Compound	Space group	System	Method	Remark	Result
In7VSe8	#8	dopants far apart	PBEsol+DMFT	-	largest screened d-shell local moment in the paramagnetic phase 2.198 μB; instantaneous d-shell moment (maximum over sites) 2.516 μB
Ru2SrGe2	#139	(101) slab, 11.9 Å thick film	PBEsol+DMFT	-	largest screened d-shell local moment in the paramagnetic phase 0.239 μB; instantaneous d-shell moment (maximum over sites) 1.451 μB; quasiparticle mass enhancement factor m*/m_b 1.197
Mn2Fe2Co	R-3m	(10-11) surface, 4.2 Å film	PBEsol+DMFT	-	largest screened d-shell local moment in the paramagnetic phase 2.728 μB; instantaneous d-shell moment (maximum over sites) 3.151 μB
Al8Rh2Fe	#71	-	PBEsol+DMFT	not the ground state	largest screened d-shell local moment in the paramagnetic phase 0.845 μB; instantaneous d-shell moment (maximum over sites) 1.798 μB; quasiparticle mass enhancement factor m*/m_b 2.028
Al2CuCo3	#99	(110) slab, 5.9 Å thick film	PBEsol+DMFT	-	largest screened d-shell local moment in the paramagnetic phase 1.093 μB; instantaneous d-shell moment (maximum over sites) 1.620 μB; quasiparticle mass enhancement factor m*/m_b 2.784
SnFe3Mg2	#166	Cd(Mg) center, 1 out of 8	PBEsol+DMFT	-	largest screened d-shell local moment in the paramagnetic phase 1.745 μB; instantaneous d-shell moment (maximum over sites) 2.278 μB
orthorhombic yttrium nickelate	-	(001) slab, 10.3 Å thick film	PBEsol+DMFT	-	largest screened d-shell local moment in the paramagnetic phase 0.839 μB; instantaneous d-shell moment (maximum over sites) 1.403 μB; quasiparticle mass enhancement factor m*/m_b 4.955
TiZnSiO5	#9	Al(Zn) center, 1 out of 4	PBEsol+DMFT	-	largest screened d-shell local moment in the paramagnetic phase 0.960 μB; instantaneous d-shell moment (maximum over sites) 1.368 μB
wolframite-type nickel(II) tungstate	-	As(O) center (next to 2 Ni and 1 W), 1 out of 16	PBEsol+DMFT	not the ground state	largest screened d-shell local moment in the paramagnetic phase 1.884 μB; instantaneous d-shell moment (maximum over sites) 1.922 μB
RuTl2Cl2Br4	#12	(110) slab, 5.7 Å thick film	PBEsol+DMFT	-	largest screened d-shell local moment in the paramagnetic phase 1.718 μB; instantaneous d-shell moment (maximum over sites) 2.117 μB
Ru2As3P	#6	Co(Ru) center (next to 5 As and 1 P), 1 out of 8	PBEsol+DMFT	-	largest screened d-shell local moment in the paramagnetic phase 0.525 μB; instantaneous d-shell moment (maximum over sites) 1.401 μB
Hf4TiN5	I4/m	(110) surface, 19.9 Å film	PBEsol+DMFT	-	largest screened d-shell local moment in the paramagnetic phase 0.188 μB; instantaneous d-shell moment (maximum over sites) 1.462 μB; quasiparticle mass enhancement factor m*/m_b 1.095
Al4RhIr2Ca	#166	(10-10) slab, 4.9 Å thick film	PBEsol+DMFT	-	largest screened d-shell local moment in the paramagnetic phase 0.043 μB; instantaneous d-shell moment (maximum over sites) 1.096 μB; quasiparticle mass enhancement factor m*/m_b 1.010
Al4Cu4AuAg3Mn4	#215	-	PBEsol+DMFT	-	largest screened d-shell local moment in the paramagnetic phase 3.487 μB; instantaneous d-shell moment (maximum over sites) 3.626 μB
Al3Rh	#194	-	PBEsol+DMFT	-	largest screened d-shell local moment in the paramagnetic phase 0.000 μB; instantaneous d-shell moment (maximum over sites) 1.109 μB; quasiparticle mass enhancement factor m*/m_b 1.016
AlNiCo2	#119	neutral Ni(Co) center (site 2 of 2), 32-atom host supercell	PBEsol+DMFT	-	largest screened d-shell local moment in the paramagnetic phase 0.907 μB; instantaneous d-shell moment (maximum over sites) 1.603 μB
In2Pd4Ti3	#164	(10-10) slab, 3.8 Å thick film	PBEsol+DMFT	-	largest screened d-shell local moment in the paramagnetic phase 0.706 μB; instantaneous d-shell moment (maximum over sites) 1.752 μB; quasiparticle mass enhancement factor m*/m_b 1.571
MoLa2O5	#87	-	PBEsol+DMFT	-	largest screened d-shell local moment in the paramagnetic phase 0.434 μB; instantaneous d-shell moment (maximum over sites) 1.656 μB
TiTa2O6	#136	-	PBEsol+DMFT	-	largest screened d-shell local moment in the paramagnetic phase 1.772 μB; instantaneous d-shell moment (maximum over sites) 1.998 μB
A15 V3Au	Pm-3n	Sb substituting for Au, 25% Sb	PBEsol+DMFT	-	largest screened d-shell local moment in the paramagnetic phase 0.383 μB; instantaneous d-shell moment (maximum over sites) 1.969 μB
Co2Ni2Cu3	R-3m	-	PBEsol+DMFT	-	largest screened d-shell local moment in the paramagnetic phase 0.975 μB; instantaneous d-shell moment (maximum over sites) 1.651 μB; quasiparticle mass enhancement factor m*/m_b 2.437
W2NbTa	#225	-	PBEsol+DMFT	-	largest screened d-shell local moment in the paramagnetic phase 0.000 μB; instantaneous d-shell moment (maximum over sites) 1.702 μB; quasiparticle mass enhancement factor m*/m_b 1.017
Al3Mn	#139	Pb(Al) center (site 1 of 2), 1 out of 27	PBEsol+DMFT	-	largest screened d-shell local moment in the paramagnetic phase 1.777 μB; instantaneous d-shell moment (maximum over sites) 2.462 μB
HfCoPt2	P4/mmm	Au substituting for Pt, 25% Au	PBEsol+DMFT	-	largest screened d-shell local moment in the paramagnetic phase 0.332 μB; instantaneous d-shell moment (maximum over sites) 1.442 μB